Calculated properties

At the G0W0@ωB97X-D3(BJ)//ωB97X-D3(BJ) level, gaseous Nb(NtBu)Br (name: bromo(tert-butylimido)niobium) (remark: not checked against measurements) shows an E$_B$ of occupied level 19 (numbered from the HOMO, degenerate levels grouped) of 39.0 eV.

At the harmonic transition-state theory on r2SCAN+rVV10//rev-vdW-DF2 level, the reaction Al(C2H5)3* → Al(C2H5)2* + C2H5* on Al-terminated D023-ZrAl3(110) (remark: the same calculation in rev-vdW-DF2 missed its lab check on barriers; it probably has a faster way to split; the saddle is mainly another motion than the bond's breaking; a reactant or product has no intact minimum; further bonds break past the saddle) shows a log10 k$_{fwd}$ (s⁻¹) at 200 °C of 12.6, a log10 k$_{fwd}$ (s⁻¹) at 300 °C of 12.6, a log10 k$_{fwd}$ (s⁻¹) at 400 °C of 12.6 and a log10 of the reaction probability per gas-surface collision at 300 °C of 0.0.

At the r2SCAN ΔSCF on HSE06+D3(BJ) geometries level, an O atom (bonded to 1 Hf at 1.78 Å; 0.0 Å from the defect's centre; 1.0 Å into the amorphous HfO2 from the interface) at an O dangling bond (backed by one Hf) (charge -1; 1.0 Å into the amorphous HfO2 from the interface) in a stack of a-HfO$_2$-coated WSe$_2$ monolayer (remark: atoms' shifts narrowly missed their lab check; one small model of the interface) shows an oxygen 1s binding energy minus its average over the interior of the amorphous HfO$_2$ lacking the defect of -2.75 eV.

At the HSE06 on r2SCAN geometries level, a Ga atom (bonded to 5 O; 3.61 Å from the defect) at interstitial H (charge +1; as a hydroxyl; nearest metals Ga at 2.4 Å, Ga at 2.4 Å, Ga at 2.8 Å, Ga at 3.0 Å and Ga at 3.1 Å) in gallium zinc oxide (amorphous, 5 Ga per 1 Zn) (remark: such values missed their lab check; a learned potential made the glass) shows a ⁷¹Ga QCC (C_Q) of 21.7 MHz.

At the BEEF-vdW on rev-vdW-DF2 geometries level, an ordered monolayer of the carboxylic acid C3H6O2 (R-COOH → RCOO* + ½ H2, R = ethyl) on clean RuAl(110) (remark: not checked against measurements; r2SCAN+rVV10's magnetism here may be an artefact; a small difference, which magnifies errors) shows a differential reaction energy per molecule from 3.19 to 3.99 molecules/nm² (negative = favorable) of -1.2 eV and a differential reaction energy per molecule from 3.99 to 5.32 molecules/nm² (negative = favorable) of -1.2 eV.

According to r2SCAN+rVV10, the band of the antisymmetric Hf-O stretch of OH bonded to two Hf (mixed with the bend of OH bonded to two Hf; the higher in wavenumber of 2 such; one mode per cell) at the reacting site before the step O-HfCl3* + H2O → O-HfCl2(OH)* + HCl (earlier: HfCl4 binds at O-H and loses Cl as HCl) on amorphous HfO$_2$ surface carrying 6.7 × 10¹⁴ OH/cm² (1.2 nm² cell) (remark: such values missed their lab check in r2SCAN+rVV10; one small patch, and a learned potential made the glass; less sure, as it couples to atoms that were held) has a harmonic frequency ω of 621 1/cm.

At the r²SCAN level, nickel in an interstitial position in rutile magnesium fluoride (#136) shows a net atomic charge of Ni from Bader analysis, defect charge state +2 of 1.40 e, a net atomic charge of Ni from Bader analysis, defect charge state +1 of 0.74 e, a net atomic charge of Ni from Bader analysis, defect charge state 0 of 0.05 e, a net atomic charge of Ni from Bader analysis, defect charge state -1 of -0.54 e and a net atomic charge of Ni from Bader analysis, defect charge state -2 of -1.28 e.

According to RPBE//rev-vdW-DF2, the reaction Ru(CH2CHCHCH2)(PhEt)* → Ru(CH2CHCHCH)(PhEt)* + H* on Ru(0001) precovered with 7.5 NH per nm² (1.59 nm² cell, PhEt: ethylbenzene) (remark: the layer has a lower arrangement that the search missed; the barrier may be far too high, as the path may not begin at the reactant's lowest pose) has a difference in gas-referenced transition-state energy between the covered and clean surfaces (covered − clean) of 3.11 eV.

At the r²SCAN level, Te-site-doped CdTe (F-43m) with 9.0×10²⁰ N atoms per cm³ (6.25% of that sublattice) (periodic array of neutral dopants, at the undoped r2SCAN+rVV10 lattice) (remark: not checked against measurements) shows a change in the Fermi level's distance below the VBM on including SOC (rigid bands of the undoped host holding as many holes) of 0.146 eV.

According to LAK on r2SCAN geometries, an O atom (bonded to 1 In and 2 Ga; to 3 Ga without the defect; 3.76 Å from the defect) at interstitial H (charge -1; as a hydroxyl; nearest metals Ga at 2.1 Å, Ga at 2.3 Å, In at 2.4 Å, Zn at 2.7 Å and Zn at 3.2 Å) in a-InGaZnO (In:Ga:Zn = 2:3:1) (remark: such values missed their lab check; a learned potential made the glass; the structure isn't a minimum in HSE06; metals trap two of the electrons, and in HSE06 such forms are almost never as stable as charge +1) has an oxygen-17 quadrupolar coupling C_Q of 4.39 MHz.

At the r²SCAN level, Ga_As near the Al$_2$O$_3$/In$_{0.5}$Ga$_{0.5}$As(110) interface (5.1 Å into the In0.5Ga0.5As from interface 1, the upper (110) face of In0.5Ga0.5As against Al2O3, at a site bonded to 2 Ga + 2 In, Fermi level at the VBM of In0.5Ga0.5As, against α-Ga and grey As) (remark: one site in one model; not checked against measurements) shows a formation energy of the +2 charge state of 2.88 eV, a formation energy of the +1 charge state of 2.45 eV, a formation energy of the 0 charge state of 2.28 eV, a formation energy of the -1 charge state of 2.37 eV and a formation energy of the -2 charge state of 2.77 eV.

According to G0W0@ωB97X-D3(BJ)//ωB97X-D3(BJ), gaseous LaH(iPr)2 (name: hydridodiisopropyllanthanum) (remark: not checked against measurements) has an E$_B$ of occupied level 1 (numbered from the HOMO, degenerate levels grouped) of 7.2 eV, an E$_B$ of occupied level 2 (numbered from the HOMO, degenerate levels grouped) of 7.6 eV, an E$_B$ of occupied level 3 (numbered from the HOMO, degenerate levels grouped) of 8.1 eV, an E$_B$ of occupied level 4 (numbered from the HOMO, degenerate levels grouped) of 12.1 eV, an E$_B$ of occupied level 5 (numbered from the HOMO, degenerate levels grouped) of 12.1 eV and an E$_B$ of occupied level 6 (numbered from the HOMO, degenerate levels grouped) of 13.8 eV.

According to r²SCAN, an unsupported 1.01-nm-thick nanosheet with (110) faces, made of triniobium aluminide (#223) (11 atomic layers, both faces Nb-terminated and cut 0.92 Å above the next Al layer) (remark: magnetic here, unlike the bulk, perhaps spuriously) has a relaxed interlayer spacing d_1,2 (layers numbered from the top) of 0.794 Å, a relaxed interlayer spacing d_2,3 (layers numbered from the top) of 0.891 Å and a relaxed interlayer spacing d_3,4 (layers numbered from the top) of 0.893 Å.

At the RPBE//rev-vdW-DF2 level, adsorbed HI on Mo(110) with preadsorbed CH$_2$CHCHCH$_2$ at 1.8 per nm² (1.12 nm² cell) (remark: the same calculation in rev-vdW-DF2 missed its lab check on clean surfaces; an adsorbed state may be short-lived; the layer has a lower arrangement that the search missed) shows a change in E$_{ads}$ with respect to the pristine surface (positive = less strongly bound) of 0.15 eV.

At the LAK on r2SCAN geometries level, an O atom (bonded to 3 Ga; 3.19 Å from the defect) at an O vacancy holding one H (charge +1; as H on metal; the missing O was bonded to 1 In, 1 Ga and 1 Zn; nearest metals Ga at 1.9 Å, In at 2.2 Å, Zn at 2.2 Å, Ga at 3.4 Å and Ga at 3.6 Å) in a-InGaZnO (In:Ga:Zn = 1:4:1) (remark: such values missed their lab check; a learned potential made the glass) shows an oxygen-17 quadrupolar coupling C_Q of 5.70 MHz.

At the r2SCAN+rVV10 level, the reaction O-SiHMe(OEt)* + O3 → O-SiH(OEt)(OOOMe)* (oxidant's insertion; following O-H* + SiHMe(OEt)2 → O-SiHMe(OEt)* + EtOH; the grafted Si is bonded to one O of the surface) on α-cristobalite SiO$_2$(101) terminated by 4.9 non-geminal single silanol groups per nm² (1.63 nm² cell) shows a zero-point energy correction to the activation energy from the adsorbed state of -0.01 eV, a zero-point correction to E$_{TS}$, with the separated reactants as the zero of energy of 0.01 eV, a ZPE contribution to the adsorption energy of the precursor state before reaction of 0.02 eV and a ZPE contribution to the overall reaction energy, from the separated reactants to the product of 0.16 eV.

According to LAK on r2SCAN geometries, an O atom (bonded to 3 Ga; 2.33 Å from the defect) at an O vacancy (charge +2; the missing O was bonded to 4 Ga; nearest metals Ga at 2.1 Å, Ga at 2.2 Å, Ga at 2.3 Å, Ga at 2.5 Å and Ga at 3.4 Å) in amorphous Ga2O3 (remark: such values missed their lab check; a learned potential made the glass) has an oxygen-17 quadrupolar coupling C_Q of 7.28 MHz.

At the r2SCAN ΔSCF on r2SCAN+rVV10 geometries level, a surface O atom (bonded to 2 Ta, and to Ti of the adsorbate; 1.7 Å below the adsorbate-free surface's top heavy atom; one of 2 alike) beside the adsorbed product of the step O-H* + TiCl4 → O-TiCl3* + HCl on non-crystalline Ta$_2$O$_5$ carrying 4.7 OH per nm² of surface (coverage 0.79 per nm²) (remark: its lab check passed, but had no case like this; one small patch, and a learned potential made the glass; the surface is metastable, as it has a lower form; the product may have lower forms) shows an O 1s binding energy (referenced to the vacuum level of the adsorbate-free surface, calibrated to one measured line) of 535.15 eV, a ΔBE(O 1s) vs. the substrate peak of -0.08 eV, an O 1s initial-state shift vs. the substrate line of 0.02 eV and a final-state (screening) contribution to the O 1s binding energy shift from the substrate line of -0.10 eV.

According to LAK with a full core hole on r2SCAN geometries, an O atom (of a hydroxyl; neighbours Ga at 1.88 Å (which has 4 O), Ga at 1.92 Å (5 O); H at 0.981 Å; 0.98 Å from the defect) at interstitial H (charge +1; as a hydroxyl; nearest metals Ga at 2.4 Å, Ga at 2.6 Å, Ga at 2.8 Å, In at 3.1 Å and Zn at 3.1 Å) in a-InGaZnO (In:Ga:Zn = 2:1:1) (1 eV broadening, energy scale calibrated to ZnO's measured peak) (remark: not checked against measurements; a learned potential made the glass) has an O K-edge absorption cross section at the 1st of 2 peaks of 1.57 Mb and an O K-edge absorption cross section at the 2nd of 2 peaks of 0.67 Mb.

At the r²SCAN level, an ordinary Ge–Ge bond with additional H in the vicinity of the interface of GeO$_2$ with (001) germanium (model 2) (0.0 Å into the Ge from interface 1) (remark: one site in one model; not checked against measurements) shows an energy gain on capture of a free H atom (positive if bound) without change of the charge state 0 of 1.10 eV.

At the r²SCAN level, an O atom (bonded to 1 Ga and 2 Zn; 2.95 Å from the defect) at interstitial H (charge -1; as a hydroxyl; nearest metals Zn at 2.3 Å, Zn at 2.4 Å, Zn at 2.6 Å, Ga at 2.8 Å and Ga at 3.5 Å) in amorphous In-Ga-Zn oxide (In:Ga:Zn = 1:2:1) (remark: not checked against measurements; a learned potential made the glass; metals trap two of the electrons, and in HSE06 such forms are almost never as stable as charge +1; includes a lasting rearrangement of the glass; without the cell's charged background, about 0.2 eV higher per unit of positive charge; with the core hole its sign may differ) shows an initial-state O 1s core-level shift (CLS) from the mean O binding energy in the defect-free film of -0.46 eV and an O 1s BE shift (initial state only, same atom, defective minus pristine) of -0.26 eV.

At the DD-RSH-CAM level, a niobium-on-lanthanum substitution in cubic lanthanum(III) oxide (on the 24d site with 6 O neighbours at a mean 2.45 Å) (remark: a charge may not be stable) shows a FWHM at 300 K of the luminescence from hole capture by a centre of charge +1 of 0.77 eV.

According to PBEsol ΔSCF on r2SCAN+rVV10 geometries, a surface Ir atom (bonded to 9 Ir, and to N of the adsorbate; 0.1 Å above the adsorbate-free surface's top heavy atom) beside reacted SiH2(NHtBu)2 (split into C8H20N2Si (on Ir) and 2 × H (on Ir)) on uncovered (111) face of iridium (coverage 0.63 per nm²) (remark: its lab check passed, but had no case like this; other products may be lower) has an Ir 4f7/2 binding energy (referenced to the Fermi level, calibrated to one measured line) of 60.63 eV and a ΔBE(Ir 4f7/2) vs. the substrate peak of -0.18 eV.

At the ωB97X-D3(BJ) level, the transition state of the gas-phase ligand exchange Pt(acac)2 + SiH(CH3)3 → PtH(acac) + Si(CH3)3(OC(CH3)(CHC(CH3)(O))) (singlet path, step 1 of 2; acac: acetylacetonate) shows a distance between the Si and O atoms that become bonded in the reaction of 3.13 Å and a MBO of the Si–O bond that forms in the reaction of 0.02.

At the HSE06 + one-dimensional multiphonon theory level, iron in an interstitial position in corundum (aluminium oxide) (net spin 2 μB at charge +2 and 3 μB at charge +1, in a metastable form at charge +2) (remark: a lower electronic state was found; other routes probably dominate; depends on where the coupling is taken; such values missed their lab check badly, and real capture can be far faster) shows a σ$_n$ (direct multiphonon, 300 K, q = +2) of 5.9e-20 cm², a σ$_n$ (direct multiphonon, 150 K, q = +2) of 5.9e-20 cm², a σ$_n$ (direct multiphonon, 450 K, q = +2) of 1.5e-19 cm², a C$_n$ (300 K, direct multiphonon capture, defect charge q = +2 before capture) of 1.1e-12 cm³/s and a thermal activation energy of σ$_n$ near 300 K, electron capture at q = +2 of 0.03 eV.

At the HISS level, a Ge dangling bond (backed by two Si and one Ge) with N in place of the Ge near the interface of SiO2 on relaxed Si0.75Ge0.25(001) (0.9 Å into the Si0.75Ge0.25 from interface 1) (remark: one site in one model; one charge is only metastable; the same calculation in HSE06 missed its lab check) shows a Fermi level position above the Si$_{0.75}$Ge$_{0.25}$ VBM where the stable charge state changes between 0 and -1 of 1.62 eV, a Fermi level position above the Si$_{0.75}$Ge$_{0.25}$ VBM where the stable charge state changes between 0 and -2 of 1.57 eV and a Fermi level position above the Si$_{0.75}$Ge$_{0.25}$ VBM where the stable charge state changes between -1 and -2 of 1.53 eV.

According to HSE06 ΔSCF on r2SCAN+rVV10 geometries, a Cl atom (bonded to Mo; Cl-Mo 2.27 Å) of intact adsorbed MoOCl4 on H-terminated Si(100)-(2×1) (one H per dimer atom) (coverage 0.85 per nm²) (remark: not checked against measurements; partly dissociated, with a bond stretched by over 18%; at best metastable, as a reacted form is lower; a bond of the surface opens) has a Cl 2p3/2 binding energy shift relative to Cl bonded to Mo in gas-phase MoOCl$_4$ of -2.80 eV.

At the rev-vdW-DF2 level, an ordered monolayer of the carboxylic acid C5H10O2 (R-COOH → RCOO* + ½ H2, R = butyl) on bare Nb(110) (4.34 molecules per nm², 1 per cell) (remark: a carboxylate has bent over, and binds through its carbon too) shows a total number of gauche linkages in the tails of 0 per cell, a number of adsorbate–surface bonds averaged over the molecules of 9 per molecule, an average adsorbate–substrate bond length d(O–Nb) of 2.31 Å and an average adsorbate–substrate bond length d(C–Nb) of 2.50 Å.

At the LAK on r2SCAN geometries level, an O atom (bonded to 3 Ga at 1.83 to 1.95 Å) in gallium zinc oxide (amorphous, 2 Ga per 1 Zn) (defect-free, quenched sample 6) (remark: such values missed their lab check; a learned potential made the glass) shows an oxygen-17 quadrupolar coupling C_Q of 5.40 MHz.

At the rev-vdW-DF2//r2SCAN+rVV10 level, the etch step F2(g) → 2 F (together on the site's own Ge), with the surface's Ge-Ge and Ge-Ge parted, and Ge-Ge formed (the first reaction of F2 near the Ge-H end group's bond of (*Ge)(*GeH)2GeH) on Ge(110), with one H on each top Ge atom (1.36 nm² cell) (remark: not checked against measurements) shows a product energy relative to the separated reactants of -5.09 eV.

According to rev-vdW-DF2, an ordered monolayer of the alkyne C14H26 (R-C≡CH → RCC* + ½ H2, R = dodecyl) on clean Au(111) single-crystal surface (remark: not checked against measurements; without the herringbone reconstruction; a small difference, which magnifies errors) has a differential reaction energy per molecule from 3.92 to 4.58 molecules/nm² (negative = favorable) of -0.8 eV and a differential reaction energy per molecule from 4.58 to 5.49 molecules/nm² (negative = favorable) of -0.9 eV.

At the HSE level, O on N's site with added H near the interface of Al2O3 on GaN(0001) (6.2 Å into the GaN from interface 2, the N face, (000-1), of GaN against Al2O3) (remark: one site in one model; not checked against measurements) shows an energy gain on capture of a free H atom (positive if bound) without change of the charge state +1 of -0.65 eV.